crystal  symmetry  measured  method  transverse wave speed c_T in a polycrystalline solid [km s⁻¹]  Θ_D (elastic) [K]
fcc Ru  -  Ru (A3, P63/mmc): Debye temperature = 580 K; Ru (hcp, P63/mmc): transverse speed of sound = 3740 m/s, or 3.74 km/s  DFT (PBEsol)  3.997  556.9
B3PAsSb  P3m1  -  DFT-LDA  4.872  661.6
SnSi11  Cm  -  GFN1-xTB (tight binding)  3.434  393.0
MoW  Cmmm  -  DFT (PBE)  3.022  399.0
Sn2GeSiO8  P1  -  rigid-ion Morse (force field)  4.256  646.1
Al5P3As2  R3m  -  DFT (PBE)  3.919  463.5
SnGe  P63mc  -  DFT (PBEsol)  2.382  257.8
TaN  P-6m2  -  r2SCAN meta-GGA  4.144  617.6